| Compound | Space group | Method | Formation energy [eV per atom] |
|---|---|---|---|
| Y2Cu3Ag | P4mm | r²SCAN | -0.16 |